| Compound | Space group | Method | Remark | K/μ | Speed of sound (longitudinal) [km/s] | Speed of sound (transverse waves) [km/s] | Average elastic wave velocity v_m [km/s] | T_D [K] | Minimum lattice thermal conductivity [W m-1 K-1] |
|---|---|---|---|---|---|---|---|---|---|
| Li4NCl | R-3m | r2SCAN | - | 1.30 | 7.12 | 4.39 | 4.84 | 622 | 1.6 |
| EuB2S4 | P21/c | r2SCAN | - | 1.82 | 4.83 | 2.72 | 3.03 | 341 | 0.82 |
| Zr4AgIn3 | I4/mmm | r2SCAN | metallic, and in good metals electrons carry most of the heat | 2.61 | 4.43 | 2.23 | 2.50 | 269 | 0.64 |
| Ti5NbN6 | C2/m | r2SCAN | metallic, and in good metals electrons carry most of the heat | 1.57 | 9.68 | 5.68 | 6.29 | 879 | 2.6 |
| K6CoSe4 | P63mc | r2SCAN+rVV10 | - | 2.05 | 3.61 | 1.96 | 2.19 | 207 | 0.42 |
| CsCl4 | P2_1/c | r2SCAN+rVV10 | - | 2.39 | 2.55 | 1.32 | 1.48 | 141 | 0.29 |
| ScAuAl4Ge2 | R-3m | r2SCAN | metallic, and in good metals electrons carry most of the heat | 1.76 | 5.47 | 3.11 | 3.46 | 387 | 0.92 |
| BaScCo4P4 | P4/mmm | r2SCAN | metallic, and in good metals electrons carry most of the heat | 1.56 | 5.89 | 3.46 | 3.84 | 461 | 1.2 |
| La2Ni3AuGa4 | P-4m2 | r2SCAN | metallic, and in good metals electrons carry most of the heat | 5.00 | 3.97 | 1.58 | 1.79 | 202 | 0.57 |
| Ba3Y2O5Cl2 | I4/mmm | r2SCAN | - | 2.07 | 4.83 | 2.62 | 2.92 | 319 | 0.75 |
| Co2In2O7 | I4_1/amd | r2SCAN+U | - | 2.21 | 7.21 | 3.83 | 4.28 | 589 | 1.8 |
| C8H4N8Tl2 | C2/c | r2SCAN+rVV10 | - | 3.52 | 2.74 | 1.24 | 1.40 | 182 | 0.56 |
| MoPO4 | Cmcm | r2SCAN+U | - | 1.99 | 6.61 | 3.63 | 4.04 | 528 | 1.5 |
| Nb2CrB2 | P4/mbm | r2SCAN | metallic, and in good metals electrons carry most of the heat | 1.33 | 8.43 | 5.16 | 5.70 | 753 | 2.1 |
| Nb3Fe8Zn | R3m | r2SCAN | metallic, and in good metals electrons carry most of the heat | 1.72 | 5.82 | 3.33 | 3.70 | 465 | 1.2 |
| La2Mg3Zn | R-3m | r2SCAN | metallic, and in good metals electrons carry most of the heat | 1.73 | 4.05 | 2.32 | 2.57 | 258 | 0.55 |
| Pt4B | R-3m | r2SCAN | metallic, and in good metals electrons carry most of the heat | 4.57 | 4.12 | 1.70 | 1.92 | 236 | 0.71 |
| Ca5Ag3 | I4/mcm | r2SCAN | metallic, and in good metals electrons carry most of the heat | 2.41 | 3.67 | 1.90 | 2.12 | 205 | 0.43 |
| La2Mg3Ag2 | C2/m | r2SCAN | metallic, and in good metals electrons carry most of the heat | 2.41 | 3.79 | 1.96 | 2.19 | 221 | 0.49 |
| Ir3PtCu2B3 | Amm2 | r2SCAN | metallic, and in good metals electrons carry most of the heat | 2.86 | 4.98 | 2.43 | 2.73 | 362 | 1.1 |
| Cu3Sn | Cmcm | r2SCAN | metallic, and in good metals electrons carry most of the heat | 2.69 | 4.51 | 2.25 | 2.52 | 312 | 0.86 |
| V3CrAl | C2/m | r2SCAN | metallic, and in good metals electrons carry most of the heat | 1.91 | 6.22 | 3.45 | 3.85 | 478 | 1.3 |
| CaScFe2Si2C | Cm | r2SCAN | metallic, and in good metals electrons carry most of the heat | 1.30 | 6.76 | 4.17 | 4.60 | 557 | 1.4 |
| CuScSeS | C2/m | r2SCAN | - | 1.99 | 4.96 | 2.72 | 3.03 | 335 | 0.80 |
| SbAsTe3 | Pnma | r2SCAN+rVV10 | - | 2.76 | 2.56 | 1.26 | 1.42 | 133 | 0.28 |
| LaZrSbO6 | P312 | r2SCAN | - | 2.47 | 6.09 | 3.12 | 3.50 | 426 | 1.2 |
| La(HCO2)3 (lanthanum formate) | R3m | r2SCAN | - | 2.71 | 5.86 | 2.91 | 3.27 | 442 | 1.3 |
| V5CrFe4 | P4/mmm | r2SCAN | metallic, and in good metals electrons carry most of the heat | 1.10 | 5.91 | 3.79 | 4.16 | 530 | 1.4 |
| Ti2CrCoIr2Ga2 | P-4m2 | r2SCAN | metallic, and in good metals electrons carry most of the heat | 2.00 | 5.42 | 2.97 | 3.31 | 410 | 1.1 |
| LaTiTa3O11 | C2 | r2SCAN | - | 2.61 | 6.16 | 3.10 | 3.48 | 442 | 1.3 |
| KCd(CO3)F | P-6c2 | r2SCAN | - | 2.44 | 4.54 | 2.33 | 2.61 | 319 | 0.86 |
| ZrAu2Al2 | P4/nmm | r2SCAN | metallic, and in good metals electrons carry most of the heat | 3.54 | 4.36 | 1.98 | 2.23 | 252 | 0.67 |